First-principles data

- CH3OH* → CH3* + OH* over Ru(0001) precovered with 1,3-cyclohexadiene at 1.9 nm⁻², 1.59 nm² cell, chd: 1,3-cyclohexadiene: RPBE//rev-vdW-DF2 (remark: a structure isn't fully relaxed; the reactant is unbound in this method, so this means little) activation barrier from the adsorbed reactant 1.48 eV
- corundum (alumina), Si_Al–Si_Al center, +1 charge state, S = 1/2, symmetry close to C1: r2SCAN on HSE06 geometries (remark: this charge is never the stable one) net spin on all the Al atoms 0.03 electrons, net spin on all the O atoms 0.44 electrons, net spin on all the Si atoms 0.53 electrons
- a-In–Ga–Zn–O with cation ratio In:Ga:Zn = 1:3:6, O atom (bonded to 1 Ga and 3 Zn; 3.43 Å from the defect) at an O vacancy (charge +2; the missing O was bonded to 1 In and 3 Zn; nearest metals Zn at 2.2 Å, Zn at 2.2 Å, Zn at 2.3 Å, In at 2.4 Å and Zn at 3.0 Å): HSE06 on r2SCAN geometries (remark: such values missed their lab check; a learned potential made the glass; includes a lasting rearrangement of the glass; the sign means little, as η is near 1) quadrupole coupling C_Q of ¹⁷O -2.34 MHz
- Σ3 (110) twist grain boundary in fcc Au: LAK + Landauer transport (remark: the same calculation in r2SCAN missed its lab check) specific resistance 0.261 fΩ m², mean electron reflection probability 19.1 %, Landauer conductance per area 0.7318 ×10¹⁵ S/m²
- process H2O2 + GeF3(NH2) → NH3 + GeF3(OOH) in the aqueous phase, 1 M in pure H2O, no dissociation, no explicit solvent waters: ωB97M-V/SMD//B3LYP-D4 (remark: checked against only a few measurements) Gibbs energy of reaction at 25 °C 33.2 kJ/mol, electronic energy of reaction 30.7 kJ/mol
- α-cristobalite SiO2(101) surface with 4.9 F atoms per nm², C atom (bonded to 3 H and N; one of 4 alike) of intact adsorbed SiMe2(NMe2)2, surface coverage 0.61 nm⁻²: HSE06 ΔSCF on r2SCAN+rVV10 geometries (remark: not checked against measurements) core-level C 1s binding-energy shift (relative to C bonded to 3 H and N in gaseous SiMe2(NMe2)2) 0.88 eV
- vanadium nitride (P-6m2), Ga dissolved, chemical potentials bounded by the elemental phases or spontaneous vacancy formation, competing compounds not considered: PBEsol on r2SCAN geometries (remark: the same calculation in r2SCAN missed its lab check; this route is in doubt) equilibrium activation energy of diffusion by V vacancies, from its most stable site (V-rich) 7.01 eV, equilibrium activation energy of diffusion by N vacancies, from its most stable site (V-rich) 5.27 eV, equilibrium activation energy of diffusion by V vacancies, from its most stable site (N-rich) 4.25 eV, equilibrium activation energy of diffusion by N vacancies, from its most stable site (N-rich) 13.55 eV
- PbZrO3 (Pbam), S on O's site, on the 4f site with 2 Zr neighbours at a mean 2.05 Å: G0W0@r2SCAN + r2SCAN relaxation energies (remark: an unsure finite-size correction; a lower state may be missing; the host's gap is unsure; not converged with the cell's size; not checked against measurements) transition level above valence band (+6/0) 1.06 eV
- bare zinc-blende ZnS(110), surface Zn atom (bonded to 3 S, and to O of the adsorbate; 0.3 Å below the adsorbate-free surface's top heavy atom) beside intact adsorbed EtOH, surface coverage 0.82 nm⁻²: r2SCAN+rVV10 shortest bond length Zn-S 2.29 Å, longest bond length Zn-S 2.33 Å, bond length Zn-O (to the adsorbate) 2.08 Å
- cleavage by aqueous HF of the Ta–N bond in a TaO(OH)2-NHTaO(OH)2 cluster modeling the oxidized surface of tantalum nitride, microsolvated by 3 extra waters, 1 mol/L etchant, metal binds the entering ligand first: ωB97M-V/SMD//B3LYP-D4 (remark: this method missed its lab check; the metal has fewer neighbors than in many solids, so may react far more easily than its film; the metal may hold too few waters; ωB97M-V's barriers on metals are below measured ones; forms with a further bridge, which can be much lower, were left out) gas-phase electronic part of the Gibbs energy barrier at 25 °C 126.4 kJ/mol, continuum solvation part of the Gibbs energy barrier at 25 °C -76.1 kJ/mol, zero-point part of the Gibbs energy barrier at 25 °C 2.2 kJ/mol, thermal enthalpy part of the Gibbs energy barrier at 25 °C -1.1 kJ/mol, entropic (-TΔS) part of the Gibbs energy barrier at 25 °C 0.3 kJ/mol
- cubic yttrium oxide, Al_Y–Ge_Y center, net charge -1, two Y sites with Y–O bond lengths of 2.25–2.33 Å (×6) and 2.28 Å (×6) respectively: r²SCAN (remark: such values missed their lab check) initial-state O 1s binding-energy shift from the perfect crystal (one atom 1.6 Å from the defect's centre, the lower in value of 2 sorts there) -0.81 eV, initial-state O 1s binding-energy shift from the perfect crystal (one atom 1.6 Å from the defect's centre, the higher in value of 2 sorts there) -0.12 eV, initial-state O 1s binding-energy shift from the perfect crystal (one atom 2.5 Å from the defect's centre) 0.01 eV, initial-state O 1s binding-energy shift from the perfect crystal (one atom 2.8 Å from the defect's centre) -0.05 eV, initial-state O 1s binding-energy shift from the perfect crystal (one atom 3.0 Å from the defect's centre) 0.06 eV, initial-state O 1s binding-energy shift from the perfect crystal (one atom 3.2 Å from the defect's centre) -0.89 eV
- zinc-blende GaSb (F-43m), K on Ga's site, with the pure elements as reservoirs: r2SCAN+rVV10 with HSE06 band edges (remark: an unsure finite-size correction; not converged with the cell's size; not checked against measurements) formation energy with Fermi level in mid gap 2.21 eV, most stable charge with Fermi level in mid gap -1 e
- Al(CH3)I2* → Al(CH3)I* + I* on η2-CuAl(001) (Al/Cu-terminated, axis convention b < c < a): rev-vdW-DF2 (remark: this method puts whole depositions too far uphill) reaction energy (each species adsorbed separately) 0.12 eV
- bilayer of H-MoSTe (S-Mo-Te from the bottom) in AbA AcA stacking, anion positions in capital letters, lowest atomic plane first: HSE06-D3(BJ) on r2SCAN+rVV10 geometries (remark: not checked against measurements; rough, as the gap is nearly or fully closed) electrostatic potential step (vacuum above minus below) 3030.0 mV
- interfacial Zn in a coherent heterostructure of Cu(111) and two h-BN layers, interfacial solute density of one atom per 0.66 nm², 1:1 surface cells in coincidence at 0°, BN side strained by 0.7% and 0.7%: rev-vdW-DF2 (remark: the same calculation in r2SCAN missed its lab check; an idealized interface, with no sites tried inside the BN) Rice-Wang change in the work of separation per solute atom (negative if embrittling) (solute on the Cu fracture surface) -0.05 eV
- amorphous-phase Al2SiO5, reaction Al-O + H2 → Al-H + H-O of one molecule with one Al-O bond, at one 1.87 Å bond picked as typical, with the attacked Al bonded to 5 O, and the leaving O to 4 Al at angles of 84°, 123° and 138° to the bond, with the molecule beside it, before it reacts: r2SCAN+rVV10 (remark: a learned potential made the glass) Bader charge of the attacked Al 2.51 e, Bader charge of the leaving O -1.68 e, Bader charge of the molecule's attacking H 0.01 e, Bader charge of the transferred H -0.04 e
- Co(CH2CHCH2)(CO)3(ads) → Co(CH2CHCH)(CO)3(ads) + H(ads) on CoSi2(111) (Si termination, Cl precoverage 8.1 nm⁻²), slab cell with a surface area of 1.49 nm²: harmonic transition-state theory on optB88-vdW//rev-vdW-DF2 (remark: the same calculation in rev-vdW-DF2 missed its lab check on clean surfaces' barriers; the surface itself rearranges; the barrier may be too high, as the path starts above the reactants' lowest state; the layer rearranges into a higher form than its reference, and a lower one may exist; may be too fast, as any rise to the separated fragments isn't counted) log10 of the forward rate constant in s⁻¹ (200 °C) -7.6, log10 of the forward rate constant in s⁻¹ (300 °C) -4.1, log10 of the forward rate constant in s⁻¹ (400 °C) -1.7
- amorphous indium zinc oxide with an atomic In:Zn ratio of 1:1, O atom (bonded to 2 In and 2 Zn; 2.86 Å from the defect) at an O vacancy with one H 2.0 Å away (charge -1; as H on metal; the missing O was bonded to 1 In and 3 Zn; the metals nearest to the vacant site are In at 1.6 Å, Zn at 1.9 Å, Zn at 2.1 Å, Zn at 2.6 Å and Zn at 3.3 Å): LAK on r2SCAN geometries (remark: such values missed their lab check; a learned potential made the glass; it may ionize in a larger cell; metals trap two of the electrons, and in HSE06 such forms are almost never as stable as charge +1) quadrupole coupling C_Q of ¹⁷O 1.20 MHz
- AlH(CH3)* dissociating to AlH* + CH3* on Al/Cu-terminated θ-CuAl2 (101): rev-vdW-DF2 (remark: this method puts whole depositions too far uphill) reaction energy (each species adsorbed separately) 0.24 eV
- fluorinated monoclinic HfO2(-111), with 18.3 F per nm², one impact of a neutral 25 eV Cl atom, incident along the normal, aimed at a point 0.1 Å from the highest Hf atom, on a line that passes 0.54 Å from F 1.8 Å above the top and 0.10 Å from Hf at the top, slab at 0 K: r2SCAN molecular dynamics (remark: not checked against measurements; one trajectory, not a mean) relaxed depth of the Cl that stays (below the host's highest atom, negative above it) -2.0 Å, number of the slab's bonds left broken (between the atoms that remain, after relaxing) 2, number of new bonds in the slab (between the atoms that remain, after relaxing) 2
- AlH(CH3)2(ads) → Al(CH3)2(ads) + H(ads) on Al3Ti(110) (Al termination, Cl precoverage 10.0 nm⁻²), slab cell with a surface area of 1.4 nm²: harmonic transition-state theory on r2SCAN+rVV10//rev-vdW-DF2 (remark: the same calculation in rev-vdW-DF2 missed its lab check on clean surfaces' barriers; the surface itself rearranges; an adsorbed state may be short-lived; the layer has a lower arrangement that the search missed; the barrier may be far too high, as the path may not begin at the reactant's lowest pose; the saddle has no imaginary mode on a rigid slab; may include a further rebuilding of the surface) log10 of the forward rate constant in s⁻¹ (200 °C) 6.0, log10 of the forward rate constant in s⁻¹ (300 °C) 7.1, log10 of the forward rate constant in s⁻¹ (400 °C) 7.8
- amorphous-phase Si2N2O, reaction Si-N + HCl → Si-Cl + H-N of one molecule with one Si-N bond, one representative bond, d(Si–N) = 1.7 Å, forming ∠Si–N–Si = 111° and 116°, attacked Si bound to 4 N, leaving N to 3 Si: r2SCAN+rVV10 (remark: a learned potential made the glass; the molecule splits at another bond first; the attacked bond doesn't fully break) zero-point correction to the reaction energy (from the free gas and the empty glass) 0.18 eV
- In2O3 (space group Ia-3) with 4.17% of the O atoms replaced by I (1.9×10²¹ cm⁻³), regularly spaced neutral dopants, constrained to the pristine r2SCAN cell, no SO coupling: LAK on r2SCAN geometries (remark: not checked against measurements) shift of the valence band edge on doping (aligned at the host's cores) -0.089 eV, spectral weight kept by the valence band edge 83 %, share of the valence band edge on I 1.9 %, shift of the conduction band edge on doping (aligned at the host's cores) 0.074 eV, spectral weight kept by the conduction band edge 90 %, share of the conduction band edge on I 2.6 %
- rutile germanium dioxide (P42/mnm), N_O–N_O center, charge -1, spin 1/2, about C1 symmetry, nucleus: N with 3 Ge at 1.90 to 1.92 Å, part of the defect and with the most spin: r2SCAN on HSE06 geometries (remark: in a test radical the isotropic part was over 25% off the all-electron value) isotropic ¹⁴N hyperfine coupling a 54.8 MHz, axial ¹⁴N hyperfine coupling b (A∥ = a + 2b) 38.5 MHz
- Si3H8* splitting into SiH3SiH2* and SiH3* on the (112) facet of tetragonal WSi2, Si-terminated, with 14.5 Si per nm² preadsorbed, slab cell with a surface area of 1.24 nm²: harmonic transition-state theory on rev-vdW-DF2 (remark: this method missed its lab check on clean surfaces' barriers; the layer rearranges into a lower form than its reference; the search may have missed a lower arrangement of the layer) log10 of the reaction probability per collision from the gas (300 °C) -6.3
- N on O's site near the interface of amorphous SiO2 on amorphous InGaZnO4 (model 2), 3.5 Å into the amorphous InGaZnO4 from interface 1: HISS (remark: one site in one model; one charge is only metastable; the glass itself may hold the carrier; includes a wider rearrangement of the stack; an unsure charge correction; the same calculation in HSE06 missed its lab check) transition level above valence band of amorphous InGaZnO4 (+4/+3) 3.69 eV
- β phase of the clean GaAs(001)-c(4×4) surface, reaction Te(C2H5)2(g) → TeC2H5* + C2H5* (dissociative adsorption) at the two atoms of one dimer (bare As and bare As), middle dimer in its block, cell area 1.28 nm²: r2SCAN+rVV10 length of the new Te-As bond in the product 2.66 Å, length of the new C-As bond in the product 1.98 Å
- Al(CH3CH(CH2)CH3)(acac)_ads → Al(CH3CH(CH2)CH3)_ads + acac_ads on a RuAl(110) slab with a mixed Al/Ru surface layer, acac: acetylacetonate: rev-vdW-DF2 (remark: DFT didn't follow the whole path) Al-O distance in the transition state (breaking bond) 2.06 Å, magnitude of the transition state's imaginary frequency (rigid slab) 143 cm-1, net Bader charge on the adsorbate in the transition state -0.51 e, zero-point correction to the forward barrier -0.02 eV
- amorphous gallium zinc oxide with an atomic Ga:Zn ratio of 1:1, Zn atom (bonded to 4 O at 1.91 to 2.31 Å), defect-free, melt-quenched sample 3: LAK on r2SCAN geometries (remark: such values missed their lab check; a learned potential made the glass) quadrupole coupling C_Q of ⁶⁷Zn 37.1 MHz
- the reaction AlH3(N(CH3)3)* → AlH2(N(CH3)3)* + H* on Ir(111) precovered with 1.9 hfac per nm², 1.61 nm² cell, hfac: hexafluoroacetylacetonate: harmonic transition-state theory on r2SCAN+rVV10//rev-vdW-DF2 (remark: the same calculation in rev-vdW-DF2 missed its lab check on clean surfaces' barriers; it may split as it lands; may be too fast, as any rise to the separated fragments isn't counted) log10 of the forward rate constant in s⁻¹ (200 °C) 11.7, log10 of the forward rate constant in s⁻¹ (300 °C) 12.0, log10 of the forward rate constant in s⁻¹ (400 °C) 12.2
- tetragonal strontium titanate, point defect Cr_Ti, charge 0, spin 1, about C1 symmetry, nucleus: O with 1 Ti at 1.90 Å, 1 Cr at 1.99 Å and 3 Sr at 2.68 to 2.77 Å, 1.99 Å from the atom with the most spin: r2SCAN on HSE06 geometries (remark: some of the distortion may be the host's own) quadrupole coupling eQVzz/h of ¹⁷O -2.23 MHz, net spin on the atom (in its Voronoi cell) 0.001 electrons
- a-In–Ga–Zn–O with cation ratio In:Ga:Zn = 1:2:1, In atom (with a share of the trapped electrons; neighbours O at 2.08, 2.19, 2.31 and 2.38 Å; nearest metal Ga at 2.71 Å; 3.11 Å from the defect) at an O vacancy holding one H (charge -1; as H on metal; the missing O was bonded to 1 In and 2 Ga; nearest metals Ga at 1.9 Å, In at 2.0 Å, Ga at 2.5 Å, Zn at 2.7 Å and In at 3.1 Å): HSE06 ΔSCF on r2SCAN geometries (remark: not checked against measurements; a learned potential made the glass; metals trap two of the electrons, and in HSE06 such forms are almost never as stable as charge +1; includes a lasting rearrangement of the glass; without the cell's charged background, about 0.2 eV higher per unit of positive charge) core-level In 3d binding-energy shift (relative to its element's mean in the defect-free film) -0.31 eV